{"compound": "stepped Rh(100) surface with a single Mo adatom at a close-packed step", "method": "transition-state theory on PBEsol", "remark": "the same calculation in r2SCAN+rVV10 missed its lab check on barriers", "k_terrace per path for hopping (T = 25 °C) [s⁻¹]": 6.8e-11, "k_terrace per path for hopping (T = 100 °C) [s⁻¹]": 2.4e-06, "k_terrace per path for hopping (T = 250 °C) [s⁻¹]": 0.36, "k_terrace per path for hopping (T = 400 °C) [s⁻¹]": 270}
{"compound": "Ag adatom at a close-packed step edge on Ag(100)", "method": "transition-state theory on r2SCAN+rVV10", "remark": "this method missed its lab check on barriers", "k_terrace per path for hopping (T = 25 °C) [s⁻¹]": 4900, "k_terrace per path for hopping (T = 100 °C) [s⁻¹]": 280000, "k_terrace per path for hopping (T = 250 °C) [s⁻¹]": 2.7e+07, "k_terrace per path for hopping (T = 400 °C) [s⁻¹]": 3.4e+08}